First-principles data

| crystal | symmetry | case | functional | remark | result |
|---|---|---|---|---|---|
| MoCo2Al | Fm-3m | - | DFT-HSE06 | - | calculated band gap 0.00 eV |
| Zr6NO | R-3 | As-for-N substitution, 1 out of 4 | DFT-r2SCAN | - | average DOS within approximately ±0.4 eV of the Fermi level 0.612 states/eV per atom |
| LaTlSSe | R3m | - | DFT-HSE06 | - | electron effective mass 0.86 m₀ |
| HfWSi(100) slab | Pnma | 10.3 Å thick film | DFT-PBEsol | - | average DOS within approximately ±0.2 eV of the Fermi level 0.622 states/eV per atom |
| ordered Nb2In0.5Ga0.5B | P-6m2 | Ge-for-In substitution, 1 out of 4 | DFT-HSE06 | doubtful: it includes the strain energy of another functional's geometry | substitution energy E_sub -0.13 eV |
| In3Te4 | R-3m | Hf-for-In substitution (site 2 of 2), 1 out of 12 | r²SCAN+rVV10 | - | unit-cell parameter a 4.270 Å; unit-cell edge length c 41.31 Å; average distance from the impurity site to the 6 nearest atoms 2.926 Å; lattice volume change on a per-atom basis 0.177 % |
| VTe2 | R3m | two-dimensional crystal, 2-layer slab | rev-vdW-DF2 | - | net magnetic moment μ 0.30 μB per atom |
| Ba2As | Pnma | neutral Ba vacancy (10-fold site), 24-atom cell, As-rich | DFT-PBEsol | - | formation energy E_f -1.10 eV |